| compound | case | theory | remark | result |
|---|---|---|---|---|
| gaseous SeCl(OEt) | name: chloro(ethoxo)selenium | ωB97M-V//ωB97X-D3(BJ) | - | Se 4p component of the MO hosting the attached electron after geometry relaxation of the anion 82 %; Cl 3p component of the MO hosting the attached electron after geometry relaxation of the anion 13 %; RMS radius of the excess-electron orbital in the relaxed anion 1.7 angstrom |
| gaseous SeMe | name: methylselenium | ωB97M-V//ωB97X-D3(BJ) | - | Se 4p component of the MO hosting the attached electron after geometry relaxation of the anion 95 %; RMS radius of the excess-electron orbital in the relaxed anion 1.6 angstrom |
| gaseous SeH(vinyl) | name: hydrido(vinyl)selenium | ωB97M-V//ωB97X-D3(BJ) | the ion is at best metastable | Se 4p component of the MO hosting the attached electron after geometry relaxation of the anion 44 %; C 2p component of the MO hosting the attached electron after geometry relaxation of the anion 34 %; C 2s component of the MO hosting the attached electron after geometry relaxation of the anion 11 %; H 1s component of the MO hosting the attached electron after geometry relaxation of the anion 6 %; RMS radius of the excess-electron orbital in the relaxed anion 2.1 angstrom |